Calculated properties

[r2SCAN] Y2Mo4O15 (100) (P21/c): ionisation energy = 8.42 eV
[r2SCAN+rVV10] Sr2CdBiAs (010) (Cmc21): ionisation energy = 3.03 eV
[r2SCAN+rVV10] K2ReN3 (100) (Cmcm): ionisation energy = 2.69 eV
[r2SCAN] TlPO3 (001) (P-421c): ionisation energy = 6.15 eV
[r2SCAN] BeAl2S4 (Fd-3m), (100) surface: ionisation energy = 6.28 eV
[r2SCAN+rVV10] K2NaAgAl4S8 (P212121), (001) surface: ionisation energy = 5.09 eV
[r2SCAN] ScBO3 (010) (P21/c): ionisation energy = 7.09 eV
[r2SCAN+rVV10] ZnBeTe2 (R3m), (11-20) surface: ionisation energy = 5.41 eV
[r2SCAN] Ge3As4 (Pnma), (100) surface: ionisation energy = 5.19 eV
[r2SCAN] SrHf(BO3)2 (01-12) (R-3): ionisation energy = 7.52 eV
[r2SCAN] LaSc(BO3)2 (01-12) (R-3): ionisation energy = 7.48 eV
[r2SCAN+rVV10] Se8S (P2/c), (001) surface: ionisation energy = 5.36 eV